{"compound": "α-cristobalite SiO2(101) with 4.9 single silanols per nm²", "system": "O atom (in C13H17O4Zr; bonded to C and Zr; accepting 2 H bonds from O) of the adsorbed product of the step O-Zr(MeCp)2(OMe)* + O3 → O-Zr(MeCp)(OMe)(MeCpO3)* (earlier: Zr(MeCp)2Me(OMe) binds at O-H and loses Me as CH4), coverage 0.61 per nm²", "method": "PBEsol ΔSCF on r²SCAN+rVV10 geometries", "remark": "not checked against measurements; the product may have lower forms", "core-level O 1s binding-energy shift (relative to O bonded to C and Zr in gaseous Zr(MeCp)2Me(OMe)) [eV]": 1.35}
{"compound": "manganese occupying aluminum sites at a Σ7 (321)/[-111] symmetrical tilt boundary in RuAl with the CsCl structure", "system": "solute coverage 1.0 atoms/nm²", "method": "LDA + Landauer transport", "remark": "the same calculation in r2SCAN missed its lab check on pure metals' clean boundaries; the solute hardly binds there; the solute's site lies off the boundary plane; what a magnetic solute adds depends strongly on the functional; may not be converged", "solute-induced increase in specific grain boundary resistance [fΩ m²]": 0.17, "Sharvin-corrected specific resistance [fΩ m²]": 1.23, "mean electron reflectance [%]": 62.7, "Landauer G/A [×10¹⁵ S/m²]": 0.5098}
{"compound": "bixbyite In2O3", "space_group": "Ia-3", "system": "Al-for-In substitution adjacent to a Mo-for-In substitution (AlIn–MoIn), charge +1, spin 1, on the In site with 6 O at a mean 2.18 Å and the In site with 6 O at a mean 2.19 Å, about C1 symmetry, nucleus: In with 6 O at 2.11 to 2.28 Å, 3.37 Å from the atom with the most spin", "method": "PBEsol on HSE06 geometries", "remark": "not a gapped ground state in this method; the isotropic part lacks core polarization", "indium-115 isotropic HFC constant [MHz]": 78.0, "b(¹¹⁵In) (A∥ = a + 2b) [MHz]": 1.07}
{"compound": "zinc blende GaP", "system": "Au-for-Ga substitution (AuGa), charge -1, spin 1/2, about Cs symmetry, nucleus: Ga with 4 P at 2.35 to 2.38 Å, 5.87 Å from the atom with the most spin, mean of 2 alike", "method": "r²SCAN on HSE06 geometries", "spin density integrated over the atom's Voronoi cell [electrons]": 0.018}
{"compound": "clean Ta(110)", "system": "surface Ta atom (bonded to H and 10 Ta; level with the adsorbate-free surface's top heavy atom; one of 2 alike) beside reacted AlMe2(OiPr) (split into C5H12AlO (on Ta) and H (on Ta)), θ = 0.81 nm⁻²", "method": "r²SCAN ΔSCF on r²SCAN+rVV10 geometries", "remark": "its lab check passed, but had no case like this; other products may be lower", "Ta 4f7/2 BE (vs. EF, one-point calibration to experiment) [eV]": 21.88, "Ta 4f7/2 relative binding energy (substrate line set to zero) [eV]": 0.31, "initial-state term of ΔEB(Ta 4f7/2) relative to the substrate line [eV]": 0.39, "final-state component of the Ta 4f7/2 CLS (referenced to the substrate line) [eV]": -0.08}
{"compound": "Mo", "space_group": "Im-3m", "system": "brittle cleavage on a (100) plane containing an interstitial helium layer, 2.52 He atoms/nm² (1 per 4 primitive surface cells), charge-neutral supercell, cleaved between atomic layers 1.58 Å apart", "method": "PBEsol on rescaled r²SCAN geometries", "remark": "not checked against measurements; may be of another magnetic state", "segregation energy per He atom from the bulk to the relaxed fracture surface (negative for an embrittler) [eV]": -5.18, "relative change in relaxed cleavage energy compared with the pristine crystal [%]": -29.9, "relaxed work of separation W_sep (both surfaces combined) [J/m²]": 4.96}
{"compound": "low-density amorphous InGaZnO4 (5.24 g/cm³)", "system": "Zn atom (bonded to 4 O; 3.41 Å from the defect) at interstitial H (charge +1; as a hydroxyl; nearest metals Zn at 2.5 Å, Zn at 2.6 Å, Ga at 3.3 Å, Zn at 3.4 Å and In at 3.4 Å)", "method": "LAK on r²SCAN geometries", "remark": "such values missed their lab check; a learned potential made the glass; includes a lasting rearrangement of the glass", "⁶⁷Zn quadrupole coupling constant (C_Q) [MHz]": 29.6}
{"compound": "reaction Al(N(CH3)2)2Cl* → Al(N(CH3)2)Cl* + N(CH3)2* on Al/Cu-terminated θ-CuAl2(101)", "method": "rev-vdW-DF2", "remark": "this method puts whole depositions too far uphill", "reaction energy with each species adsorbed separately [eV]": 0.12}
{"compound": "loss of one H atom from adsorbed CH3C(O)O to the Pt(111) surface, leaving CH2C(O)O* and H*", "method": "harmonic transition-state theory on rev-vdW-DF2", "remark": "this method missed its lab check on barriers", "lg(k_fwd/s⁻¹) at 200 °C": -1.9, "lg(k_fwd/s⁻¹) at 300 °C": 0.5, "lg(k_fwd/s⁻¹) at 400 °C": 2.2, "log₁₀(k_−1/s⁻¹), reverse step, per site with θ = 1 for each reacting adsorbate, T = 300 °C": 5.6}
{"compound": "gaseous SiF3(dmae)", "system": "name: (2-dimethylaminoethoxy)trifluorosilane", "method": "binary-encounter-Bethe (BEB) theory on G0W0 levels//ωB97X-D3(BJ)", "remark": "not checked against measurements", "electron ionization (EI) cross-section peak energy [eV]": 91}
{"compound": "NO adsorbed on Ru(0001) precovered with 2.0 CH2CHCHCH2 per nm²", "system": "1.02 nm² cell", "method": "r²SCAN+rVV10//rev-vdW-DF2", "remark": "the same calculation in rev-vdW-DF2 missed its lab check on clean surfaces", "energy of adsorption (negative = exothermic) [eV]": -3.02, "coverage-induced change in adsorption energy from the clean surface (positive if weaker) [eV]": -0.12}
{"compound": "phosphosilicate glass (PSG) with P:Si = 1:8 (Si32P4O74 model)", "system": "reaction Si-O + CH3OH → Si-OCH3 + H-O of one molecule with one Si-O bond, attack at the Si of one SiO4 unit, 1.61 Å bond taken as typical, leaving O shared by 2 Si with a bridging angle of 132°", "method": "rev-vdW-DF2 on r²SCAN+rVV10 geometries", "remark": "not checked against measurements; the glass is a bond-switching model", "initial-state energy (molecule next to the bond) referenced to the free gas and the bare glass [eV]": -0.52}
{"compound": "TaN", "space_group": "P-62m", "system": "Al diffusion via vacancies, substitutional on the Ta site, paired with V_Ta", "method": "r²SCAN", "remark": "not checked against measurements; may not be converged with the cell's size", "solute–vacancy binding energy (positive = attractive) [eV]": -0.37}
{"compound": "CH2-bridged OSG (SiCOH) with CH2 at 25% of the bridging sites (modeled as Si32C16O48H32)", "system": "reaction Si-C + CH3OH → Si-OCH3 + H-C of one molecule with one Si-C bond, single site chosen for a low-energy transition state: bond length 1.86 Å, Si under attack with 3 O and 1 C neighbors, departing C with 2 H and 2 Si neighbors and angles to the bond of 110°, 110° and 112°", "method": "r²SCAN+rVV10", "remark": "this method missed its lab check on reaction energies; the glass is a bond-switching model", "reaction free energy ΔG (T = 25 °C, p = 1 bar for each gas) [eV]": -0.33, "reaction free energy ΔG (T = 400 °C, p = 1 bar for each gas) [eV]": 0.31, "reaction free energy ΔG (T = 900 °C, p = 1 bar for each gas) [eV]": 1.12}
{"compound": "AlTa2C", "space_group": "P63/mmc", "system": "Pt diffusion via vacancies, substitutional on the Al site, paired with V_Al", "method": "r²SCAN", "remark": "not checked against measurements; activation energies built on it missed their lab check", "barrier to migration parallel to the (001) plane [eV]": 0.61, "highest saddle-point energy for solute jumps, relative to the most stable solute–vacancy pair [eV]": 0.58}
{"compound": "SiH2Cl2* ⟶ SiHCl2* + H* on a 19.1 nm⁻² Ir-precovered, Si-terminated IrSi(011) surface (b < a < c)", "system": "slab cell with a surface area of 1.57 nm²", "method": "r²SCAN+rVV10//rev-vdW-DF2", "remark": "the same calculation in rev-vdW-DF2 missed its lab check on clean surfaces' barriers; an adsorbed state may be short-lived; the saddle is mainly another motion than the bond's breaking", "reverse barrier height, Eb,rev, from products at infinite separation on the surface [eV]": 2.19}